DFT results

With Stillinger-Weber (force field), we obtain for CdHgZn2Te4 (cadmium mercury zinc telluride) [I-4] a shear modulus (Hill average) of 18.59 GPa, a Young's modulus (Hill average) of 49.34 GPa, a highest zone-centre vibration of the computed cell of 264.1 cm⁻¹, an energy of mixing from HgZnTe2 and CdZnTe2 in the I-42d structure of -0.030 meV/atom, a Poisson's ratio (Hill average) of 0.327 and a longitudinal speed of sound in a polycrystal of 3.365 km/s.
Calculations on a film with its surfaces parallel to the (100) planes of Co-Pd-Ni compound Co2Pd2Ni5 (about 10 Å thick (on the ordered crystal's own axes), with Fe for the outermost Co) with WC yield a theoretical band gap of 0.0 eV.
With PBEsol, we obtain for a film with its surfaces parallel to the (100) planes of Sr2CoPtO6 (strontium cobalt platinum oxide) (about 8 Å thick, with S for the outermost O) a density of states within about 0.2 eV of the Fermi level of 0.623 states/eV per atom, a spin polarisation near the Fermi level of -18.51 % and a largest spin moment on one atom of 2.233 μB.
Calculations on the (100) surface of Mn2CrCGe [I4/mcm] (5.2 Å film) with r2SCAN (remark: doubtful) yield a work function of 4.1 eV.
Calculations on a 2D form of Bi3Se4 (bismuth selenide) [R-3m] (1 layer) with r2SCAN+D3(BJ) yield a mean distance to the nearest neighbour of 2.899 Å, a height between the outermost atoms of 10.01 Å and a lattice constant a of 4.300 Å.
Calculations on the Ru-Ga compound RuGa2 [Fddd] with PBEsol yield a volume of 14 Å³/atom.
Calculations on a (110) slab of Zr-Ti-Ag compound Zr3Ti2Ag [P4/mmm] (6.5 Å film) with PBEsol yield a surface energy of 1.7 J/m2.
With AM05, we obtain for Zn3Hg2Se2Te3 [Cm] (remark: doubtful: it includes the strain energy of another functional's geometry) an energy of formation of -0.3 eV/atom.